According to HSE06 on r²SCAN geometries, an O atom (bonded to 2 In and 1 Ga; 3.53 Å from the defect) at interstitial H (charge -1; as a hydroxyl; nearest metals In at 2.4 Å, Ga at 2.4 Å, In at 2.6 Å, In at 2.6 Å and In at 3.1 Å) in amorphous In-Ga-O with In:Ga = 2:1 (remark: such values missed their lab check; a learned potential made the glass; metals trap two of the electrons, and in HSE06 such forms are almost never as stable as charge +1; includes a lasting rearrangement of the glass) has a quadrupole coupling C_Q of ¹⁷O of 5.92 MHz.

According to r2SCAN, an In atom (with a share of the trapped electrons; neighbours O at 2.18, 2.29, 2.35 and 2.51 Å; nearest metal Zn at 2.63 Å; 2.6 Å from the defect) at interstitial H (charge -1; as a hydroxyl; nearest metals Zn at 2.5 Å, In at 2.5 Å, Zn at 2.5 Å, In at 2.6 Å and Zn at 2.6 Å) in amorphous InGaZnO₄ cooled from the melt at 3 K/ps (remark: a learned potential made the glass; it may ionize in a larger cell; metals trap two of the electrons, and in HSE06 such forms are almost never as stable as charge +1; includes a lasting rearrangement of the glass) has a gain of s electrons in the atom's sphere (relative to the same atom without the defect) of 0.26.

According to G0W0@ωB97X-D3(BJ)//ωB97X-D3(BJ), gaseous NiCl2(AsH3) (name: (arsine)dichloronickel) (remark: not checked against measurements) has a binding energy of occupied level 1 (counted from the highest, with levels of like energy grouped) of 9.9 eV, a binding energy of occupied level 2 (counted from the highest, with levels of like energy grouped) of 10.3 eV, a binding energy of occupied level 3 (counted from the highest, with levels of like energy grouped) of 10.7 eV, a binding energy of occupied level 4 (counted from the highest, with levels of like energy grouped) of 10.9 eV, a binding energy of occupied level 5 (counted from the highest, with levels of like energy grouped) of 11.1 eV and a binding energy of occupied level 6 (counted from the highest, with levels of like energy grouped) of 11.1 eV.

According to r²SCAN ΔSCF on r²SCAN+rVV10 geometries, a C atom (bonded to 3 H and Al; C-Al 1.97 Å) of intact adsorbed AlMe2Cl on am-HfO₂ with a surface F concentration of 6.7 at./nm² (at a coverage of 0.84/nm²) (remark: its lab check passed, but had no case like this; one small patch, and a learned potential made the glass; the surface is metastable, as it has a lower form) has a core-level C 1s binding energy (from the vacuum level of the adsorbate-free surface, calibrated to one measured line) of 288.73 eV.

According to rev-vdW-DF2, SiH₂Cl₂* ⟶ SiHCl₂* + H* on a 6.3 nm⁻² Cl-precovered, Si-terminated PtSi(011) surface (b < a < c) (lateral cell area: 1.58 nm²) (remark: this method missed its lab check on clean surfaces' barriers; the surface itself rearranges; it binds differently on the clean surface) has an energy of the transition state less that on the clean surface, both relative to the gas of 0.70 eV.

According to r²SCAN on r²SCAN+rVV10 geometries, an N atom (in C6H20AlN3; bonded to 2 C and Al) of reacted Al(NMe2)3 (turned into C6H20AlN3 (with H2 from the slab, on O)) on (0001) surface of α-quartz (SiO₂) with 9.7 geminal silanol groups per nm² (at a coverage of 0.70/nm²) (remark: other products may be lower) has a Bader charge of N (ground state) of -1.52 e, a Bader charge of N (with the core hole, counting its charge) of -1.31 e and an adsorbate's gain of Bader electrons with the core hole (which overstates the charge transfer) of 0.08.

According to r2SCAN, an In atom (bonded to 6 O; 2.78 Å from the defect) at an O vacancy (charge +2; the missing O was bonded to 4 In; nearest metals In at 2.3 Å, In at 2.4 Å, In at 2.5 Å, In at 2.8 Å and Zn at 3.4 Å) in amorphous In-Zn oxide (In:Zn = 2:1) (remark: such values missed their lab check, which had only other elements; a learned potential made the glass) has a quadrupole coupling C_Q of ¹¹⁵In of -182 MHz and a field-gradient asymmetry η of 0.41.

According to rev-vdW-DF2, the band of the Mo-O stretch of O bonded to two Ga and Mo (mixed with the Ga-O stretch of O bonded to two Ga and Mo; skeletal bend at Ga bonded to five O; one mode per cell) at the reacting site after the step MoO2Cl2 → MoO2Cl* + Cl* on Ga₂O₃(010) (β phase, clean surface) (A_cell = 1.4 nm²) (remark: other bonds also changed, which the equation doesn't show; the product may have lower forms) has a mean length of the stretching bonds of 1.950 Å.

According to r2SCAN, a vacancy on the Ga site near the interface of Al₂SiO₅ and GaN (0001) (interface 1: Ga-polar GaN(0001) against Al₂SiO₅, site 3.5 Å into GaN with 4 N neighbours) (remark: one site in one model; includes a wider rearrangement of the stack; the same calculation in HSE06 missed its lab check) has an effective correlation energy U (charge 0) of -0.23 eV.

According to HSE06 on r²SCAN geometries, an In atom (bonded to 6 O; 3.94 Å from the defect) at an O vacancy with one H 4.0 Å away (charge -1; as H on metal; the missing O was bonded to 2 In and 2 Zn; the metals nearest to the vacant site are Ga at 1.6 Å, In at 1.6 Å, Zn at 2.1 Å, Ga at 3.2 Å and Zn at 3.4 Å) in In-Ga-Zn oxide (amorphous, 3:1:1 metal atomic ratio) (remark: such values missed their lab check, which had only other elements; a learned potential made the glass; it may ionize in a larger cell; metals trap two of the electrons, and in HSE06 such forms are almost never as stable as charge +1) has a quadrupole coupling C_Q of ¹¹⁵In of -132 MHz.

At the HSE06 on r²SCAN+rVV10 geometries level, layered hexagonal (held flat) ZnS with Mg on 25% of the cation sites (stress-free, one quasi-random Zn36Mg12S48 cell) (remark: not checked against measurements) shows an energy relative to the wurtzite phase of 272.1 meV per formula unit.

At the RPBE//rev-vdW-DF2 level, the reaction Ir(MeCp)(chd)* + H* → Ir(chd)* + MeCpH* on Ir(211) precovered with 5.5 H per nm² (1.82 nm² cell, MeCpH: 1-methylcyclopentadiene, chd: 1,3-cyclohexadiene) (remark: an adsorbate's ring lies on the surface, and has nearly left its metal; the barrier may be too low, as DFT didn't follow the whole path; a lower path may have been missed) shows an activation barrier from the separately adsorbed reactants of 0.57 eV.

At the HSE06 level, La on Al's site next to a vacancy of O in alpha-Al2O3 (R-3c) (in its lowest form at each charge) (remark: not checked against measurements) shows a relaxation volume (charge +1, Fermi level at the valence band top) of 13.9 Å³ and a relaxation volume (charge +1, Fermi level at the conduction band bottom) of 22.1 Å³.

According to rev-vdW-DF2, Si-terminated tetragonal WSi₂(112) with one W atom 1.2 Å below the surface replaced by Ir (remark: this method missed its lab check on pure metals) has a substitution energy (Ir taken from solid Ir, W returned to solid W) of -0.61 eV and a segregation energy (from the like site 5.1 Å deep, negative if this site is favored) of -0.70 eV.

At the DD-PBE0 on HSE06 geometries level, Sc on the Si site neighboring a C-on-Si antisite defect (ScSi–CSi) in 4H-silicon carbide (4H polytype, charge 0, spin 1/2, on the hexagonal site of Si and the quasi-cubic site of Si, about Cs symmetry, nucleus: Si with 4 C at 1.87 to 1.89 Å, 1.87 Å from the atom with the most spin) shows a net spin on the atom (in its Voronoi cell) of 0.008 electrons.

According to LAK ΔSCF on r²SCAN geometries, an O atom (neighbours Zn at 1.95 Å (which has 4 O), In at 2.09 Å (6 O), Zn at 2.18 Å (5 O), In at 2.19 Å (5 O)) in amorphous In-Zn-O with In:Zn = 1:2 (quenched, defect-free, sample ID 4) (remark: not checked against measurements; a learned potential made the glass) has a core-level O 1s binding-energy shift (relative to its element's mean in the defect-free film) of -0.46 eV.